Simulation summary

- a stack of MoS2, WS2 and WS2 (bottom to top) in AbA BcB AbA stacking, sites lettered from the bottom, anions in capitals, strained to a common lattice: DFT-LDA (remark: not checked against measurements) vdW gap d<sub>vdW</sub> between layers 1 and 2 from the bottom (atomic plane to atomic plane) 2.918 Å, vdW gap d<sub>vdW</sub> between layers 2 and 3 from the bottom (atomic plane to atomic plane) 2.938 Å
- m-HfO<sub>2</sub>, Ti substituting for Hf complexed with an O vacancy defect, charge -2, spin 1, on the O site with 4 Hf at a mean 2.20 Å, about C1 symmetry, nucleus: O with 2 Hf at 1.98 to 2.04 Å and 1 Ti at 2.17 Å, 2.17 Å from the atom with the most spin: hybrid DFT (HSE06) (remark: the sign means little, as η is near 1) eQV_zz/h at the ¹⁷O nucleus 0.62 MHz, EFG asymmetry (V<sub>xx</sub> − V<sub>yy</sub>)/V<sub>zz</sub> 0.97